Calculated properties

r2SCAN predicts that Pt at the fcc Ir Σ5 (210)[001] symmetric tilt GB (one solute atom per 0.83 nm²) (remark: not checked against measurements; the fracture surfaces are metastable) has a free-surface segregation energy from a substitutional site in bulk Ir (negative if bound) (solute at its most stable site on either fracture surface) of -1.00 eV.